DFT results

ordered ZnSe0.75S0.25 [#215], gap: G0W0, wavelength: 589, thickness: 500; G0W0 from r2SCAN; theoretical G0W0 band gap used for the scissor correction of the spectrum 2.89 eV